{"compound": "4H-SiC", "space_group": "P63mc", "system": "As on Si's site next to Mg on Si's site, 4H polytype, charge 0, spin 1/2, on the quasi-cubic site of Si and the quasi-cubic site of Si, about C1 symmetry, nucleus: Si with 4 C at 1.85 to 1.89 Å, 1.85 Å from the atom with the most spin, the lower in isotropic coupling's size of 2 such", "method": "HSE06 hybrid DFT", "remark": "the isotropic part lacks core polarization", "Si-29 contact hyperfine constant [MHz]": 29.9, "b(²⁹Si) (A∥ = a + 2b) [MHz]": 0.60}